At the r2SCAN on HSE06 geometries level, Y_Si in beta-Si3N4 (charge 0, spin 1/2, about Cs symmetry, nucleus: N with 3 Si at 1.75 to 1.78 Å, 2.84 Å from the atom with the most spin, mean of 2 alike) (remark: in a test radical the isotropic part was over 25% off the all-electron value) shows an isotropic ¹⁴N hyperfine coupling a of 9.16 MHz and an axial ¹⁴N hyperfine coupling b (A∥ = a + 2b) of 5.61 MHz.